Calculated properties

crystal  space group  method  formation enthalpy [eV/atom]
Cr₂WB₃  Amm2  GGA-PBE  -0.46